DFT results

We ran r²SCAN+rVV10 on the band of the bend of OH bonded to Si (the highest in wavenumber of 3 such; one mode per cell) at the reacting site after the step O-H* + Hf(NEtMe)4 → O-Hf(NEtMe)3* + HNEtMe on amorphous SiO2 with 4.1 OH per nm² (1.5 nm² cell) (remark: not checked against measurements; one small patch, and a learned potential made the glass; the product may have lower forms) and found that its infrared intensity (per cell, field normal to the surface) is 16 km/mol.